Computed values

According to DFT (PBEsol), a neutral Al-site vacancy in orthorhombic In2Al2NP3 (space group Pmm2, orthorhombic) (32-site supercell) (remark: doubtful) has a net spin moment of the cell of 0.942 μB.
At the WC level, a Lu atom occupying a Ca lattice site in monoclinic calcium fluorotitanate (CaTiF6) (space group C2/m, monoclinic) (substitution level 1/4) shows a net spin moment of the cell of 1 μB and a largest spin moment on one atom of 0.315 μB.
According to DFT (LDA), Zn substituting for Al (6-fold site) in a sheet of Al2S3 (1 in 8) has a net spin moment of the cell of 1 μB and a largest spin moment on one atom of 0.159 μB.
At the DFT (PBEsol) level, a neutral Ti-site vacancy in tetragonal ordered Hf0.5Ti0.25Zr0.25O2 (space group I-4, tetragonal) (48-site supercell) shows a net spin moment of the cell of 4 μB and a largest spin moment on one atom of 0.582 μB.